Calculated properties

Crystal; Case; Theory; Remark; E_int at R = 1.8 Å [eV]; E_int at R = 2 Å [eV]
neutral As atom interacting with a neutral Pt atom in vacuum; lowest electronic state found, relative to the separate atoms; scalar-relativistic LDA; "not checked against measurements; lacks spin-orbit coupling, which matters here"; -2.497; -4.884